Computed values

* strontium chromium niobium oxide (Sr$_2$CrNbO$_6$) in C2/m: r2SCAN+U mean atomic volume 12 Å³/atom
* Ca$_4$GeAs in P4/mmm: DFT (r2SCAN) average Bader charge of Ca 1.32 e, average Bader charge of Ge -2.87 e, average Bader charge of As -2.39 e
* C$_{26}$H$_8$F$_2$N$_4$S$_4$ in P$\bar{1}$: r2SCAN+rVV10 shifted to the HSE06 gap long-wavelength index of refraction 2.57, ion-clamped dielectric constant 6.61, birefringence Δn at long wavelengths 1.068, birefringence (λ = 589 nm) 1.297, lowest photon energy with direct absorption coefficient α$_{dir}$ ≥ 1 μm⁻¹ 0.84 eV, theoretical absorption threshold measured from the band-gap energy 0.05 eV
* CaCuScTe$_2$Se in Cmcm: DFT (r2SCAN) elastic modulus c$_{44}$ 20.3 GPa, elastic modulus c$_{55}$ 24.5 GPa, elastic modulus c$_{66}$ 37.3 GPa
* SrLaFeVO$_6$ in P1: r2SCAN+U largest sphere-integrated spin magnetic moment 3.94 Bohr magnetons
* Co$_5$Ni$_3$ intermetallic in I$\bar{4}$m2: DFT (r2SCAN) worst-axis resistivity scaling figure of merit ρ$_0$ × λ 9.85 ×10⁻¹⁶ Ω m², spin polarization P of the electric current 70 %
* francium europium fluoride (Fr$_2$EuF$_4$) in I4/mmm: DFT (r2SCAN) plasma frequency ω$_p$ 1.07 eV, square root of the mean-square Fermi velocity 1.58 ×10⁵ m/s, ρ$_{0λ}$ product 168 ×10⁻¹⁶ Ω m², minimum plasma frequency 0.98 eV, ω$_p$,max 1.10 eV, resistivity × MFP along the best axis 147 ×10⁻¹⁶ Ω m²
* lithium manganese vanadium oxide (Li$_4$MnV$_3$O$_8$) in C2/m: r2SCAN+U shifted to the HSE06 gap theoretical absorption threshold measured from the band-gap energy 0.58 eV, lowest photon energy with direct absorption coefficient α$_{dir}$ ≥ 10 μm⁻¹ 2.84 eV, α at 589 nm (direct transitions only) 0.00 per μm, ideal solar conversion efficiency of a 0.5 micron thick PV cell without phonon-assisted absorption 7.1 %